B4 MgS
functional: r2SCAN
lattice constant a: 4.022 Å
lattice constant c: 6.444 Å
density: 2.073 g/cm³
mean distance to the nearest neighbour: 2.446 Å
shortest distance between two atoms: 2.446 Å
lab value: MgS (cubic, Fm-3m): density = 2.68 g/cm³ (theoretical density)

ordered Ge0.25Si0.75 (001) in P2/m, #10, 6.8 Å film, hydrogen-capped
functional: PBE
ionization potential: 4.64 eV

Bi2VAsO8 in C2, neutral V-on-Bi antisite (site 2 of 2), 24-atom cell
functional: PBE
remark: doubtful
largest spin moment on one atom: 1.814 μB

PbCrO4 in Cmmm, #65
functional: PBEsol
formation energy: -1.33 eV/atom
lab value: PbCrO4 (P21/c): formation enthalpy = -910 kJ/mol (298 K)

Hf2ZrSnO8 in Immm, #71
functional: MACE-MPA-0 (machine-learned potential)
formation energy: -3.16 eV/atom

PdNiGe2 (100) in Pmn2_1, #31, 3.6 Å film
functional: PBE
surface energy: 0.99 J/m2

NaLuS2 (11-20) in R-3m, #166, 7.7 Å film
functional: PBE
remark: doubtful: it includes the strain energy of another functional's geometry
surface energy: 0.86 J/m2

ferroselite (FeSe2), (010) facet, 11.6 Å film
functional: PBE
remark: doubtful
surface energy: 0.94 J/m2

TiN, chlorine incorporated on the nitrogen sublattice, 1 in 16
functional: LDA (VWN)
remark: doubtful: the k-mesh, or the interpolation on it, may be too coarse
density of states within about 0.4 eV of the Fermi level: 0.400 states/eV per atom

Nb2WV3C3 in R3
functional: LDA
remark: doubtful: the average over energy may be far from the value at the Fermi level itself, and can even change the other way
density of states within about 0.4 eV of the Fermi level: 0.529 states/eV per atom

rocksalt TiC (001) in Fm-3m, #225, 4.3 Å film
functional: r2SCAN
density of states within about 0.2 eV of the Fermi level: 0.147 states/eV per atom

α-Ga2O3 in R-3c, (0001) surface, 9.0 Å film
functional: HSE06@PBE
calculated band gap: 4.62 eV
lab value: bulk Ga2O3 (α, corundum, R-3c): band gap = 5.1 eV